RPBE//rev-vdW-DF2 gives HI on Cp-precovered Ru(0001) (1.9 Cp/nm²) (periodic surface cell of 1.59 square nanometres) (remark: the same calculation in rev-vdW-DF2 missed its lab check on clean surfaces; an adsorbed state may be short-lived; the clean surface's cell may differ in width) a change in adsorption energy from the clean surface (positive if weaker) of 0.25 eV.
RPBE//rev-vdW-DF2 gives CH2CH2I on O/Mo(110) at an O precoverage of 10.7 atoms/nm² (periodic surface cell of 1.12 square nanometres) (remark: the same calculation in rev-vdW-DF2 missed its lab check on clean surfaces; the layer rearranges into a higher form than its reference, and a lower one may exist; an adsorbed state may be short-lived; the layer has a lower arrangement that the search missed) a change in adsorption energy from the clean surface (positive if weaker) of 0.46 eV.
rev-vdW-DF2 predicts that CH3CHOH adsorbed on Rh(111) precovered with 1.9 (Cp) per nm² (1.57 nm² cell) (remark: this method missed its lab check on clean surfaces; the clean surface's cell may differ in width) has a change in adsorption energy from the clean surface (positive if weaker) of 0.13 eV.